Computed values

| formula | system | functional | remark | result |
|---|---|---|---|---|
| NiAl (CsCl type) fault set up as an APB on (1 1 0) with shift vector 1/2[1 $\bar{1}$ 1] and ending at a shift close to [0.7 -0.7 0.5] | - | r2SCAN | it slid to another displacement vector as it relaxed | radius of the largest interstitial hole, to the nearest nucleus 1.78 Å |
| splitting of a free BHCl$_{2}$ molecule into neutral BHCl and Cl fragments | - | PBE0-D3(BJ)//ωB97X-D3(BJ) | not checked against measurements | bond dissociation energy at 0 K 5.17 eV |
| PO on Ni-terminated δ-Ni$_{2}$Si(100), axes b < a < c | - | rev-vdW-DF2 | - | shortest bond from adsorbate O to surface Si 1.77 Å; shortest bond from adsorbate O to surface Ni 2.07 Å; shortest bond from adsorbate P to surface Ni 2.18 Å; shortest bond from adsorbate P to surface Si 2.62 Å; O-P bond length within the adsorbate 1.78 Å |
| amorphous InGaZnO4 of low density (4.75 g/cm³) | In atom (bonded to 5 O; 3.73 Å from the defect) at interstitial H (charge +1; as a hydroxyl; nearest metals Ga at 2.4 Å, In at 2.7 Å, Zn at 2.9 Å, In at 2.9 Å and Zn at 3.2 Å) | r2SCAN | such values missed their lab check, which had only other elements; a learned potential made the glass | quadrupole coupling C_Q of ¹¹⁵In 234 MHz; field-gradient asymmetry η 0.71 |